First-principles data

Compound  Space group  Method  Result
tetragonal GaAlSb2  P-4m2  HSE06+D3  formation energy -0.18 eV/atom
tetragonal SrPbCl2F2(100)  P4mm  r2SCAN  surface energy 0.52 J/m2